Relaxed structures from a DFT study of Si(OEt)4 adsorbed on bare Cu2O(111)

They can include metastable forms and reference structures, such as a clean host or a free molecule. Learned potentials proposed many of the starting structures, and made any amorphous part.

A slab (C8Cu64H20O36Si), relaxed in r2SCAN+rVV10 with the first 48 atoms held:
129
Lattice="11.9648 0 0 -5.9824 10.3618 0 0 0 33" pbc="T T F"
O 3.5 1.739 5
O 9.482 1.739 5
O 0.509 6.92 5
O 6.491 6.92 5
Cu -1.04 2.603 5.627
Cu 4.942 2.603 5.627
Cu -4.031 7.784 5.627
Cu 1.951 7.784 5.627
Cu 3.378 0.077 5.687
Cu 9.361 0.077 5.687
Cu 2.124 2.662 5.716
Cu 8.107 2.662 5.716
Cu 0.387 5.258 5.687
Cu 6.369 5.258 5.687
Cu -0.867 7.843 5.716
Cu 5.116 7.843 5.716
O 0.505 3.472 6.111
O 6.487 3.472 6.111
O -2.486 8.653 6.111
O 3.496 8.653 6.111
Cu -2.011 4.684 6.224
Cu 3.971 4.684 6.224
Cu -5.002 9.865 6.224
Cu 0.98 9.865 6.224
O -0.15 0.395 7.472
O 5.833 0.395 7.472
O -3.141 5.576 7.472
O 2.841 5.576 7.472
Cu 0.05 3.676 7.914
Cu 6.032 3.676 7.914
Cu -2.941 8.857 7.914
Cu 3.041 8.857 7.914
Cu 1.334 1.229 8.211
Cu 4.325 1.218 8.158
Cu 7.316 1.229 8.211
Cu 10.307 1.218 8.158
Cu -1.658 6.41 8.211
Cu 1.334 6.399 8.158
Cu 4.325 6.41 8.211
Cu 7.316 6.399 8.158
Cu 2.772 3.872 8.253
Cu 8.754 3.872 8.253
Cu -0.219 9.053 8.253
Cu 5.763 9.053 8.253
O 2.842 2.11 8.836
O 8.824 2.11 8.836
O -0.149 7.291 8.836
O 5.833 7.291 8.836
O 5.684 3.969 9.722
O -3.274 9.018 9.744
O 2.663 9.002 9.729
O -0.17 3.724 9.76
Cu 7.282 4.712 10.312
Cu -1.743 9.936 10.291
Cu -0.245 1.994 10.441
Cu 5.706 2.258 10.433
Cu -3.184 7.274 10.363
Cu 1.222 9.966 10.386
Cu -1.645 4.605 10.451
Cu 1.278 4.659 10.475
Cu 4.202 4.785 10.488
Cu 2.654 7.312 10.514
Cu -4.775 9.824 10.484
Cu 4.15 9.852 10.457
Cu 2.971 1.952 10.641
Cu 8.623 2.217 10.656
Cu -0.327 7.198 10.657
Cu 5.579 7.377 10.656
O 5.712 0.507 11.001
O -3.139 5.529 10.99
O 11.653 0.283 11.181
O 2.705 5.596 11.237
Cu 1.343 2.752 12.334
O 2.99 1.824 12.465
O 8.452 2.394 12.483
Cu 7.775 5.902 12.515
O -0.53 7.091 12.489
O 5.281 7.555 12.475
Cu -0.775 10.008 12.617
Cu 10.182 2.969 12.729
Cu -0.293 5.277 12.679
Cu 8.323 0.581 12.818
Cu 3.692 8.45 12.753
Cu 2.772 0.052 12.9
Cu 4.282 3.069 12.886
Cu 6.984 3.434 12.91
Cu 0.876 8.224 12.873
Cu 6.951 8.171 12.947
Cu -0.345 0.766 12.966
Cu 2.273 5.114 12.979
Cu 5.424 5.8 13.003
Cu -2.071 7.97 12.981
O -0.106 3.539 13.377
O 2.227 9.257 13.444
O 5.506 4.143 13.672
O -3.505 8.805 13.683
O -0.333 1.528 14.699
O 1.558 4.69 14.694
H 3.235 6.82 14.802
H 4.625 9.353 14.828
Si 0.544 3.167 14.916
H -1.361 5.92 14.912
H 4.208 1.175 15.097
H 1.832 0.393 15.192
H 9.744 3.567 15.162
O 1.927 2.447 15.429
H 9.887 1.169 15.743
H -2.945 5.875 15.703
C 2.654 6.594 15.706
H 1.735 7.184 15.665
C 5.095 9.747 15.737
C 10.946 0.887 15.791
H 3.292 4.534 15.818
C 2.367 5.118 15.811
C -1.893 5.597 15.813
H 6.138 9.427 15.76
C 2.211 1.139 15.898
C -1.754 4.102 16.006
C 3.707 0.996 16.055
O -0.389 3.721 16.142
H -2.026 10.347 16.386
H 3.245 6.923 16.564
H 4.572 9.301 16.587
H -0.612 1.285 16.724
H 1.808 4.894 16.723
H -1.473 6.138 16.663
H 4.097 1.715 16.777
H 1.708 0.971 16.858
H 9.692 3.78 16.914

A slab (C8Cu64H20O36Si), relaxed in r2SCAN+rVV10 with the first 48 atoms held:
129
Lattice="11.9648 0 0 -5.9824 10.3618 0 0 0 33" pbc="T T F"
O 3.5 1.739 5
O 9.482 1.739 5
O 0.509 6.92 5
O 6.491 6.92 5
Cu -1.04 2.603 5.627
Cu 4.942 2.603 5.627
Cu -4.031 7.784 5.627
Cu 1.951 7.784 5.627
Cu 3.378 0.077 5.687
Cu 9.361 0.077 5.687
Cu 2.124 2.662 5.716
Cu 8.107 2.662 5.716
Cu 0.387 5.258 5.687
Cu 6.369 5.258 5.687
Cu -0.867 7.843 5.716
Cu 5.116 7.843 5.716
O 0.505 3.472 6.111
O 6.487 3.472 6.111
O -2.486 8.653 6.111
O 3.496 8.653 6.111
Cu -2.011 4.684 6.224
Cu 3.971 4.684 6.224
Cu -5.002 9.865 6.224
Cu 0.98 9.865 6.224
O -0.15 0.395 7.472
O 5.833 0.395 7.472
O -3.141 5.576 7.472
O 2.841 5.576 7.472
Cu 0.05 3.676 7.914
Cu 6.032 3.676 7.914
Cu -2.941 8.857 7.914
Cu 3.041 8.857 7.914
Cu 1.334 1.229 8.211
Cu 4.325 1.218 8.158
Cu 7.316 1.229 8.211
Cu 10.307 1.218 8.158
Cu -1.658 6.41 8.211
Cu 1.334 6.399 8.158
Cu 4.325 6.41 8.211
Cu 7.316 6.399 8.158
Cu 2.772 3.872 8.253
Cu 8.754 3.872 8.253
Cu -0.219 9.053 8.253
Cu 5.763 9.053 8.253
O 2.842 2.11 8.836
O 8.824 2.11 8.836
O -0.149 7.291 8.836
O 5.833 7.291 8.836
O -0.258 3.909 9.738
O 2.697 8.932 9.743
O -3.273 9.106 9.727
O 5.797 3.642 9.754
Cu 1.336 4.681 10.315
Cu 7.233 4.695 10.291
Cu 4.202 9.892 10.272
Cu -0.285 2.194 10.435
Cu -1.754 4.8 10.366
Cu 2.807 7.198 10.393
Cu -3.269 7.39 10.425
Cu -4.762 9.995 10.382
Cu 5.776 1.936 10.502
Cu 4.333 4.515 10.469
Cu 1.221 9.742 10.524
Cu -1.755 9.854 10.494
Cu 8.802 1.832 10.659
Cu 2.681 2.13 10.654
Cu 5.788 7.034 10.661
Cu -0.359 7.269 10.658
O 11.645 0.449 11.012
O 8.689 5.644 11.005
O 2.874 5.471 11.058
O 5.742 0.237 11.279
Cu 8.534 4.422 12.436
O 8.891 1.441 12.48
O 2.519 2.199 12.477
O 5.804 6.707 12.492
O -0.564 7.246 12.494
Cu 5.414 9.612 12.451
Cu 1.843 5.432 12.648
Cu 2.469 0.379 12.806
Cu 4.287 2.723 12.763
Cu 6.003 4.903 12.824
Cu -2.094 8.26 12.758
Cu 7.365 2.377 12.912
Cu 10.173 2.692 12.918
Cu 0.957 3.099 12.856
Cu -0.562 5.455 12.948
Cu 1.163 7.798 12.852
Cu 7.112 7.945 12.878
Cu 2.92 10.001 12.875
Cu 4.242 7.569 12.958
Cu 5.322 0.232 13.095
O 5.892 3.225 13.476
O -3.568 9.055 13.459
O -0.542 3.782 13.618
O 2.732 8.338 13.573
H 3.171 4.681 14.394
O 5.305 0.18 15.043
H -0.984 7.863 14.975
H 1.045 9.403 14.972
O 3.655 2.181 15.217
H 1.725 2.863 15.299
H 7.841 1.546 15.474
C 3.087 4.521 15.482
C 0.204 9.528 15.656
C 2.689 3.093 15.768
H 6.233 3.416 15.751
H -3.326 9.465 15.783
H 4.056 4.767 15.921
H 2.334 5.21 15.869
C -0.521 8.229 15.896
H 8.671 2.991 16.047
Si 4.545 1.194 16.144
H 0.2 7.48 16.231
C 7.934 2.232 16.321
H 1.696 0.425 16.448
C 6.608 2.891 16.634
H 0.584 9.95 16.59
H -1.29 8.338 16.659
C -3.538 10.026 16.699
H 2.589 2.927 16.846
O 5.638 1.924 17.077
O 3.64 0.326 17.165
H 8.31 1.676 17.182
H 6.718 3.604 17.454
H -4.967 8.629 17.461
C -4.05 9.121 17.791
H -3.316 8.352 18.035
H -4.264 9.69 18.697

The free adsorbate (C8H20O4Si), relaxed in r2SCAN+rVV10:
33
C8H20O4Si
Si -0.296 -0.12 0.175
C 2.238 2.579 -1.141
C 1.321 1.996 -0.092
O 0.493 1.004 -0.698
H 1.655 3.015 -1.953
H 2.883 1.807 -1.563
H 2.867 3.358 -0.706
H 0.687 2.777 0.341
H 1.901 1.554 0.727
C 3.083 -1.219 0.438
C 1.722 -1.873 0.353
O 0.724 -1.083 1
H 3.846 -1.881 0.024
H 3.102 -0.286 -0.125
H 3.337 -1.005 1.477
H 1.448 -2.052 -0.694
H 1.735 -2.842 0.859
C -2.249 2.628 0.726
C -2.467 1.176 1.097
O -1.238 0.498 1.347
H -1.686 3.14 1.507
H -1.699 2.709 -0.214
H -3.209 3.134 0.604
H -3.054 1.1 2.016
H -3.024 0.663 0.304
C -1.482 -3.312 -0.81
C -2.091 -1.941 -0.616
O -1.163 -0.91 -0.952
H -2.23 -4.087 -0.63
H -1.109 -3.421 -1.829
H -0.655 -3.47 -0.117
H -2.957 -1.812 -1.272
H -2.438 -1.821 0.418

A slab (C8Cu64H20O36Si), relaxed in r2SCAN+rVV10 with the first 48 atoms held:
129
Lattice="11.9648 0 0 -5.9824 10.3618 0 0 0 33" pbc="T T F"
O 3.5 1.739 5
O 9.482 1.739 5
O 0.509 6.92 5
O 6.491 6.92 5
Cu -1.04 2.603 5.627
Cu 4.942 2.603 5.627
Cu -4.031 7.784 5.627
Cu 1.951 7.784 5.627
Cu 3.378 0.077 5.687
Cu 9.361 0.077 5.687
Cu 2.124 2.662 5.716
Cu 8.107 2.662 5.716
Cu 0.387 5.258 5.687
Cu 6.369 5.258 5.687
Cu -0.867 7.843 5.716
Cu 5.116 7.843 5.716
O 0.505 3.472 6.111
O 6.487 3.472 6.111
O -2.486 8.653 6.111
O 3.496 8.653 6.111
Cu -2.011 4.684 6.224
Cu 3.971 4.684 6.224
Cu -5.002 9.865 6.224
Cu 0.98 9.865 6.224
O -0.15 0.395 7.472
O 5.833 0.395 7.472
O -3.141 5.576 7.472
O 2.841 5.576 7.472
Cu 0.05 3.676 7.914
Cu 6.032 3.676 7.914
Cu -2.941 8.857 7.914
Cu 3.041 8.857 7.914
Cu 1.334 1.229 8.211
Cu 4.325 1.218 8.158
Cu 7.316 1.229 8.211
Cu 10.307 1.218 8.158
Cu -1.658 6.41 8.211
Cu 1.334 6.399 8.158
Cu 4.325 6.41 8.211
Cu 7.316 6.399 8.158
Cu 2.772 3.872 8.253
Cu 8.754 3.872 8.253
Cu -0.219 9.053 8.253
Cu 5.763 9.053 8.253
O 2.842 2.11 8.836
O 8.824 2.11 8.836
O -0.149 7.291 8.836
O 5.833 7.291 8.836
O 5.671 3.994 9.716
O 2.649 8.976 9.733
O -0.146 3.738 9.764
O -3.247 9.014 9.751
Cu 7.274 4.724 10.309
Cu -1.732 9.947 10.303
Cu -0.221 1.996 10.406
Cu 5.696 2.283 10.425
Cu -1.637 4.604 10.434
Cu -3.174 7.27 10.369
Cu 4.145 9.829 10.425
Cu 1.22 9.962 10.389
Cu 1.298 4.667 10.493
Cu 4.194 4.797 10.505
Cu -4.755 9.819 10.467
Cu 2.949 1.965 10.646
Cu 8.571 2.183 10.649
Cu 2.658 7.304 10.554
Cu -0.287 7.206 10.661
Cu 5.615 7.404 10.655
O 5.718 0.531 10.989
O -3.133 5.521 10.976
O 11.654 0.274 11.112
O 2.711 5.597 11.294
Cu 1.318 2.699 12.426
O 2.977 1.836 12.476
O 8.359 2.329 12.472
Cu 7.829 5.875 12.536
O -0.458 7.099 12.496
O 5.381 7.615 12.476
Cu -0.67 9.999 12.609
Cu 10.073 2.961 12.683
Cu -0.347 5.279 12.682
Cu 4.274 3.093 12.848
Cu 3.796 8.49 12.817
Cu 2.855 0.062 12.943
Cu 8.296 0.52 12.86
Cu 11.517 0.761 12.884
Cu 6.94 3.425 12.899
Cu 0.961 8.201 12.924
Cu 7.068 8.187 12.948
Cu 2.207 5.079 13.006
Cu 5.474 5.851 12.979
Cu -1.98 7.979 13.021
O -0.194 3.507 13.288
O 2.309 9.212 13.545
O 5.478 4.189 13.639
O -3.403 8.818 13.726
O -0.5 1.541 14.602
O 1.45 4.576 14.688
H 3.149 6.714 14.829
Si 0.224 3.208 14.931
H 5.61 9.192 14.907
H 2.463 1.153 15.203
H 3.142 2.775 15.399
H 9.911 0.551 15.504
H 3.912 5.266 15.531
C 10.974 0.737 15.694
O -0.984 3.968 15.712
C 3.136 6.021 15.681
C 1.775 5.388 15.836
C 5.746 9.797 15.811
C 2.509 2.019 15.885
H 0.997 6.155 15.935
H -5.149 9.966 15.948
O 1.205 2.535 16.092
H 11.07 1.318 16.612
H 3.381 6.605 16.572
H 1.743 4.746 16.719
H 5.368 9.216 16.655
H 8.635 4.488 16.784
H 4.102 1.196 17.063
H 8.996 2.781 17.064
C -1.245 4.075 17.106
C 3.1 1.602 17.21
C 9.255 3.799 17.361
H -0.989 5.092 17.425
H 2.482 0.837 17.683
H -0.606 3.384 17.666
H 3.168 2.457 17.886
H 9.02 3.925 18.42

A slab (C8Cu64H20O36Si), relaxed in r2SCAN+rVV10 with the first 48 atoms held:
129
Lattice="11.9648 0 0 -5.9824 10.3618 0 0 0 33" pbc="T T F"
O 3.5 1.739 5
O 9.482 1.739 5
O 0.509 6.92 5
O 6.491 6.92 5
Cu -1.04 2.603 5.627
Cu 4.942 2.603 5.627
Cu -4.031 7.784 5.627
Cu 1.951 7.784 5.627
Cu 3.378 0.077 5.687
Cu 9.361 0.077 5.687
Cu 2.124 2.662 5.716
Cu 8.107 2.662 5.716
Cu 0.387 5.258 5.687
Cu 6.369 5.258 5.687
Cu -0.867 7.843 5.716
Cu 5.116 7.843 5.716
O 0.505 3.472 6.111
O 6.487 3.472 6.111
O -2.486 8.653 6.111
O 3.496 8.653 6.111
Cu -2.011 4.684 6.224
Cu 3.971 4.684 6.224
Cu -5.002 9.865 6.224
Cu 0.98 9.865 6.224
O -0.15 0.395 7.472
O 5.833 0.395 7.472
O -3.141 5.576 7.472
O 2.841 5.576 7.472
Cu 0.05 3.676 7.914
Cu 6.032 3.676 7.914
Cu -2.941 8.857 7.914
Cu 3.041 8.857 7.914
Cu 1.334 1.229 8.211
Cu 4.325 1.218 8.158
Cu 7.316 1.229 8.211
Cu 10.307 1.218 8.158
Cu -1.658 6.41 8.211
Cu 1.334 6.399 8.158
Cu 4.325 6.41 8.211
Cu 7.316 6.399 8.158
Cu 2.772 3.872 8.253
Cu 8.754 3.872 8.253
Cu -0.219 9.053 8.253
Cu 5.763 9.053 8.253
O 2.842 2.11 8.836
O 8.824 2.11 8.836
O -0.149 7.291 8.836
O 5.833 7.291 8.836
O 5.678 3.983 9.719
O -3.275 9.019 9.747
O 2.671 8.996 9.732
O -0.151 3.723 9.757
Cu 7.284 4.706 10.318
Cu -1.745 9.939 10.289
Cu -0.242 1.991 10.441
Cu 5.71 2.268 10.431
Cu -1.626 4.6 10.442
Cu -3.174 7.271 10.354
Cu 1.229 9.96 10.386
Cu 1.29 4.668 10.476
Cu 4.196 4.802 10.49
Cu 2.658 7.317 10.534
Cu -4.78 9.827 10.479
Cu 4.144 9.849 10.482
Cu 2.963 1.955 10.647
Cu 8.655 2.164 10.657
Cu -0.318 7.196 10.657
Cu 5.596 7.403 10.656
O 5.716 0.508 10.982
O -3.123 5.519 10.97
O 11.652 0.279 11.193
O 2.705 5.609 11.266
Cu 1.327 2.78 12.316
O 2.994 1.844 12.477
O 8.512 2.299 12.482
Cu 7.835 5.947 12.505
O -0.522 7.081 12.487
O 5.336 7.588 12.481
Cu -0.725 9.994 12.6
Cu 10.239 2.909 12.697
Cu -0.277 5.28 12.715
Cu 8.345 0.489 12.826
Cu 4.346 3.05 12.797
Cu 7.044 3.383 12.801
Cu 3.735 8.417 12.83
Cu 2.82 0.08 12.943
Cu -0.129 0.844 12.945
Cu 5.48 5.818 12.944
Cu 0.894 8.184 12.907
Cu 2.288 4.98 12.966
Cu -2.051 7.971 13.001
Cu 6.999 8.202 12.972
O -0.111 3.554 13.401
O 2.252 9.185 13.514
O 5.579 4.14 13.553
O -3.46 8.834 13.719
H -2.216 4.731 14.188
O 0.21 1.573 14.695
O 1.807 4.231 14.689
Si 0.353 3.306 15.103
H 2.523 6.816 15.073
H 3.764 4.629 15.168
H -5.174 10.028 15.163
H 4.274 10.1 15.191
H 8.729 2.752 15.327
C -2.179 4.633 15.291
H 7.684 4.174 15.467
C 2.787 4.742 15.646
C 0.271 0.481 15.658
O -0.939 4.125 15.724
H -2.281 5.648 15.692
C 8.648 3.752 15.764
C 2.485 6.185 15.968
C 10.842 0.06 16.059
H 1.493 6.284 16.414
H 0.865 0.808 16.506
H 10.309 0.88 16.544
H 2.752 4.112 16.529
O 0.989 2.96 16.613
H 3.222 6.57 16.676
H 4.912 9.584 16.758
H 8.67 3.658 16.851
H -0.756 2.729 17.712
C 0.313 2.919 17.855
H 0.048 5.04 18.083
H 0.726 2.078 18.425
C 0.5 4.21 18.627
H 1.561 4.422 18.773
H 0.028 4.14 19.61

A slab (C8Cu64H20O36Si), relaxed in r2SCAN+rVV10 with the first 48 atoms held:
129
Lattice="11.9648 0 0 -5.9824 10.3618 0 0 0 33" pbc="T T F"
O 3.5 1.739 5
O 9.482 1.739 5
O 0.509 6.92 5
O 6.491 6.92 5
Cu -1.04 2.603 5.627
Cu 4.942 2.603 5.627
Cu -4.031 7.784 5.627
Cu 1.951 7.784 5.627
Cu 3.378 0.077 5.687
Cu 9.361 0.077 5.687
Cu 2.124 2.662 5.716
Cu 8.107 2.662 5.716
Cu 0.387 5.258 5.687
Cu 6.369 5.258 5.687
Cu -0.867 7.843 5.716
Cu 5.116 7.843 5.716
O 0.505 3.472 6.111
O 6.487 3.472 6.111
O -2.486 8.653 6.111
O 3.496 8.653 6.111
Cu -2.011 4.684 6.224
Cu 3.971 4.684 6.224
Cu -5.002 9.865 6.224
Cu 0.98 9.865 6.224
O -0.15 0.395 7.472
O 5.833 0.395 7.472
O -3.141 5.576 7.472
O 2.841 5.576 7.472
Cu 0.05 3.676 7.914
Cu 6.032 3.676 7.914
Cu -2.941 8.857 7.914
Cu 3.041 8.857 7.914
Cu 1.334 1.229 8.211
Cu 4.325 1.218 8.158
Cu 7.316 1.229 8.211
Cu 10.307 1.218 8.158
Cu -1.658 6.41 8.211
Cu 1.334 6.399 8.158
Cu 4.325 6.41 8.211
Cu 7.316 6.399 8.158
Cu 2.772 3.872 8.253
Cu 8.754 3.872 8.253
Cu -0.219 9.053 8.253
Cu 5.763 9.053 8.253
O 2.842 2.11 8.836
O 8.824 2.11 8.836
O -0.149 7.291 8.836
O 5.833 7.291 8.836
O 5.69 3.985 9.724
O -3.282 9.027 9.748
O 2.692 8.984 9.739
O -0.153 3.707 9.758
Cu 7.283 4.727 10.328
Cu -1.737 9.924 10.288
Cu -0.227 1.969 10.43
Cu 5.733 2.264 10.417
Cu -1.645 4.597 10.405
Cu -3.19 7.283 10.367
Cu 1.248 9.951 10.38
Cu 1.299 4.657 10.453
Cu 4.203 4.791 10.499
Cu 2.675 7.303 10.539
Cu -4.783 9.83 10.501
Cu 4.16 9.843 10.492
Cu 3.039 1.938 10.632
Cu 8.608 2.16 10.655
Cu -0.301 7.212 10.66
Cu 5.607 7.4 10.655
O 5.731 0.501 10.96
O -3.124 5.534 10.98
O 11.652 0.278 11.229
O 2.707 5.592 11.268
Cu 1.457 2.664 12.372
O 3.115 1.797 12.462
O 8.445 2.298 12.485
O -0.483 7.086 12.495
O 5.367 7.587 12.479
Cu 10.158 2.959 12.63
Cu -0.329 5.26 12.576
Cu 7.872 5.89 12.566
Cu -0.652 9.981 12.589
Cu 3.765 8.413 12.84
Cu 2.889 0.045 12.947
Cu 8.335 0.487 12.858
Cu 4.378 3.073 12.853
Cu 7.021 3.399 12.89
Cu 0.943 8.173 12.925
Cu -0.226 0.88 12.984
Cu 2.237 4.99 12.965
Cu 5.496 5.83 12.987
Cu -2.008 7.974 13.008
Cu 7.037 8.189 12.964
O -0.073 3.487 13.153
O 2.293 9.178 13.546
O 5.57 4.174 13.653
O -3.429 8.813 13.736
O 0.09 1.709 14.729
O 1.637 4.284 14.689
H 8.444 5.741 14.741
Si 0.119 3.463 14.935
O -1.31 4.341 14.964
H 5.248 9.531 14.991
H 1.488 0.273 15.208
H 2.482 6.779 15.222
H 3.583 4.515 15.288
H -1.161 6.371 15.257
C 0.601 0.723 15.667
C 2.593 4.678 15.723
C -1.626 5.493 15.731
C -3.126 5.662 15.768
C 5.531 10.036 15.923
C 2.381 6.124 16.094
H 8.352 4.805 16.237
H -3.405 6.577 16.293
H 10.609 0.11 16.351
H 1.388 6.27 16.525
H 0.909 1.238 16.574
O 0.36 3.401 16.599
H 2.46 4.019 16.576
H 5.918 9.276 16.606
H -1.213 5.416 16.742
H 3.126 6.432 16.83
H -1.625 3.321 17.201
C -0.625 3.043 17.553
H -0.634 1.955 17.692
H -0.313 4.802 18.765
C -0.308 3.716 18.872
H 0.68 3.415 19.223
H -1.044 3.44 19.63

A slab (C8Cu64H20O36Si), relaxed in r2SCAN+rVV10 with the first 48 atoms held:
129
Lattice="11.9648 0 0 -5.9824 10.3618 0 0 0 33" pbc="T T F"
O 3.5 1.739 5
O 9.482 1.739 5
O 0.509 6.92 5
O 6.491 6.92 5
Cu -1.04 2.603 5.627
Cu 4.942 2.603 5.627
Cu -4.031 7.784 5.627
Cu 1.951 7.784 5.627
Cu 3.378 0.077 5.687
Cu 9.361 0.077 5.687
Cu 2.124 2.662 5.716
Cu 8.107 2.662 5.716
Cu 0.387 5.258 5.687
Cu 6.369 5.258 5.687
Cu -0.867 7.843 5.716
Cu 5.116 7.843 5.716
O 0.505 3.472 6.111
O 6.487 3.472 6.111
O -2.486 8.653 6.111
O 3.496 8.653 6.111
Cu -2.011 4.684 6.224
Cu 3.971 4.684 6.224
Cu -5.002 9.865 6.224
Cu 0.98 9.865 6.224
O -0.15 0.395 7.472
O 5.833 0.395 7.472
O -3.141 5.576 7.472
O 2.841 5.576 7.472
Cu 0.05 3.676 7.914
Cu 6.032 3.676 7.914
Cu -2.941 8.857 7.914
Cu 3.041 8.857 7.914
Cu 1.334 1.229 8.211
Cu 4.325 1.218 8.158
Cu 7.316 1.229 8.211
Cu 10.307 1.218 8.158
Cu -1.658 6.41 8.211
Cu 1.334 6.399 8.158
Cu 4.325 6.41 8.211
Cu 7.316 6.399 8.158
Cu 2.772 3.872 8.253
Cu 8.754 3.872 8.253
Cu -0.219 9.053 8.253
Cu 5.763 9.053 8.253
O 2.842 2.11 8.836
O 8.824 2.11 8.836
O -0.149 7.291 8.836
O 5.833 7.291 8.836
O -0.291 3.764 9.743
O 5.711 3.945 9.726
O 2.728 9.078 9.742
O -3.17 8.811 9.758
Cu 1.219 4.719 10.269
Cu -1.747 9.877 10.305
Cu 4.32 9.857 10.313
Cu -0.179 2.027 10.382
Cu 5.704 2.23 10.431
Cu 4.217 4.817 10.396
Cu 2.704 7.364 10.439
Cu -4.631 9.708 10.448
Cu 1.232 9.98 10.366
Cu -1.768 4.577 10.514
Cu 7.222 4.683 10.529
Cu -3.189 7.112 10.527
Cu 8.619 2.07 10.647
Cu 2.76 1.871 10.66
Cu -0.178 7.015 10.655
Cu 5.713 7.327 10.666
O -0.115 0.294 11.029
O 5.69 0.475 10.994
O 2.676 5.626 11.035
O 8.747 5.417 11.314
O 2.739 1.599 12.496
O 8.388 2.031 12.463
Cu 2.309 4.481 12.497
O -0.111 6.641 12.476
O 5.573 7.428 12.504
Cu -0.413 9.645 12.452
Cu 10.833 0.314 12.624
Cu 4.065 2.836 12.826
Cu 6.883 3.083 12.763
Cu 5.482 5.605 12.783
Cu 7.304 7.986 12.795
Cu -3.008 10.163 12.833
Cu 8.429 0.242 12.913
Cu 10.064 2.634 12.943
Cu -0.161 4.84 12.904
Cu -1.624 7.614 12.883
Cu 1.198 7.869 12.907
Cu 4.009 8.316 12.905
Cu 1.163 2.423 12.994
Cu 8.637 5.156 13.15
O 5.385 3.913 13.389
O -3.067 8.486 13.5
O -0.334 3.193 13.646
O 2.462 8.939 13.613
H 5.851 0.881 14.273
H -0.9 6.198 15.022
O 8.619 5.061 15.083
O 7.673 2.616 15.203
H -3.265 7.126 15.164
C 5.904 0.966 15.368
H 6.227 6.508 15.44
H 8.027 0.607 15.461
H 5.167 1.708 15.678
H 5.426 4.182 15.723
C 7.299 1.354 15.795
H 10.171 2.034 15.793
C -2.916 6.3 15.781
H -0.345 10.357 15.792
C -1.423 6.338 15.973
H 4.555 6.499 15.992
Si 8.146 3.848 16.144
H 0.017 3.625 16.219
C 5.579 6.25 16.282
H -1.146 7.32 16.363
C 5.668 4.776 16.611
H -1.089 5.573 16.672
H -3.442 6.326 16.738
C 10.318 2.399 16.817
H 7.361 1.422 16.888
H 0.458 2.05 16.871
C -0.23 2.89 16.985
O 9.374 3.447 17.112
O 6.977 4.417 17.102
H 5.854 6.864 17.142
H 4.97 4.516 17.409
H 10.106 1.576 17.506
H -0.087 3.324 17.976
